DFT results

r2SCAN predicts that BaMg2CoH8 (P-3m1) has a resistivity–mean free path product along the worst axis of 30.2 ×10⁻¹⁶ Ω m².

r2SCAN gives Ba6Pd2Ag (P-31m) a color coordinate L* of 75, a CIELAB a* of 6, a CIE b* of 20 and a CIELAB chroma C* of 20.

r2SCAN gives La3Au2Si3 (Cmcm) a La 5d electron count per atom (filled states) of 2.1, a band center ε_5d − EF of occupied La states of -2.43 eV, a La 4f electron count per atom (filled states) of 0.2, a band center ε_4f − EF of occupied La states of -1.99 eV, an Au 5d electron count per atom (filled states) of 9.5 and a band center ε_5d − EF of occupied Au states of -5.50 eV.

r2SCAN gives Ta3NbFe2 (P4/mmm) a ħω_p (intraband, unscreened) of 4.44 eV, a lowest bare plasma energy over all polarisations of 2.09 eV, a lowest plasmon energy ħω_pl of 21.07 eV, a plasmonic figure of merit −ε′/ε″ at 633 nm of 0.19, a total solar absorptance of an opaque surface of 36 % and a light transmittance τv of a 10 nm layer of 21 %.

r2SCAN + spin-orbit coupling predicts that RbAg2SbSe4 (I-42m) has a r2SCAN Eg w/ SOC of 0.19 eV.

r2SCAN gives Mn5Si (Amm2) (remark: metallic, and in good metals electrons carry most of the heat) a bulk-to-shear modulus ratio of 1.37, a speed of longitudinal sound waves of 5.40 km/s, a transverse acoustic velocity of 3.29 km/s, an average acoustic velocity of 3.63 km/s, a Debye temperature of 457 K and a κL,min of 1.2 W m-1 K-1.

r2SCAN predicts that Sc4RhZn2Ga (R-3m) has a reflectance trough wavelength of 480 nm and a reflectance at the dip of 40 %.

r2SCAN predicts that Zr5SnGe2 (I4/mcm) has a formation energy of -0.8 eV atom⁻¹.

r2SCAN predicts that BaCa2LaRu (P4/mmm) has a B0 of 29 GPa.

r2SCAN gives HfTi4Os (C2/m) an optical absorption per unit volume of a small spherical particle in water between 400 and 700 nm of 10 μm²/μm³ and an optical absorption per unit volume of a small spherical particle in water between 700 and 1350 nm of 4.9 μm²/μm³.

r2SCAN gives Ta2W (I4/mmm) a ⟨V_Bader⟩(Ta) of 16.2 Å³ and a ⟨V_Bader⟩(W) of 19.2 Å³.

r2SCAN gives Sc2CrAl3 (P63/mmc) an interband contribution to ε2 at 0.5 eV of 21, an interband contribution to ε2 at 0.75 eV of 37, an interband contribution to ε2 at 1 eV of 42, an interband contribution to ε2 at 1.25 eV of 36, an interband contribution to ε2 at 1.5 eV of 30 and an interband contribution to ε2 at 2 eV of 22.